* (001)-oriented Mg5ZrPd6 surface (#71): r²SCAN surface energy 1.1 J/m²